Calculated properties

GLLB-SC gives PbTiO4 in Cmmm a CBM effective mass of 0.35 m_0.
GGA-PBE gives monoclinic Zn2HfSnN4 in Pc, monoclinic a shortest center-to-vertex distance in the Sn coordination polyhedron of 2.083 Å and a longest Sn–neighbour distance in the first coordination sphere of 2.093 Å.
GFN1-xTB (tight binding) gives rhombohedral SnSi4C3Ge2 in R3m, rhombohedral (at 2 GPa) a theoretical energy gap of 0.00 eV.
PET-OMAD-S (machine-learned potential) predicts that trigonal Zr3CN2 in P-3m1, trigonal has an elastic stiffness constant C44 of 171.8 GPa, a polycrystalline Poisson's ratio ν (Hill average) of 0.240, a polycrystalline longitudinal sound velocity of 7.663 km s⁻¹, an isotropic aggregate V_S of 4.482 km s⁻¹ and a Debye temperature derived from elastic moduli of 644.5 K.